Simulation summary

With DFT (r2SCAN), we obtain for Sr3TiAl2O9 in P-3m1, #164 a density of states within about 0.4 eV of the Fermi energy of 0.554 states/eV per atom.
With DFT (r2SCAN), we obtain for a neutral vacancy on the boron sublattice in La5B2N4O2 in P-1, #2 (26-atom simulation cell) a density of states within about 0.4 eV of the Fermi energy of 0.192 states/eV per atom.
With r2SCAN+rVV10, we obtain for Sn substituting for Pd in TaPd2 in Immm (1 in 18) a density of states within about 0.4 eV of the Fermi energy of 0.502 states/eV per atom.
Calculations on La substituting for Sc in K2ScRuO6 in Fm-3m (1 in 4) with r2SCAN+SOC yield a density of states within about 0.4 eV of the Fermi energy of 0.415 states/eV per atom.
With DFT-PBEsol, we obtain for a neutral As-on-Sb antisite (site 2 of 5) in In6AsSb5 in P4mm (24-atom cell) a density of states within about 0.4 eV of the Fermi energy of 0.424 states/eV per atom.
With HSE12s, we obtain for a neutral hydrogen interstitial defect in NbPt6Sn in P4/mmm, #123 (32-atom simulation cell) a density of states within about 0.4 eV of the Fermi energy of 0.444 states/eV per atom.
With v2-sregTM, we obtain for V2TaNbO8 in Immm, #71 a density of states within about 0.4 eV of the Fermi energy of 0.409 states/eV per atom, a spin polarization near the Fermi level of 88.92 % and a max. atomic spin moment ms of 1.728 μ_B.
With r2SCAN+rVV10, we obtain for Ti13Si3 in Pmm2, #25 a density of states within about 0.4 eV of the Fermi energy of 0.949 states/eV per atom.